r2SCAN+rVV10, averaged at 300 K predicts that TlLaCd₂Se₄ (space group P-3m1, no. 164) has a mean hole mass of 0.79 mₑ.
r2SCAN, averaged at 300 K gives Ba₂HfSnO₆ (space group Fm-3m, no. 225) a mean hole mass of 2.02 mₑ.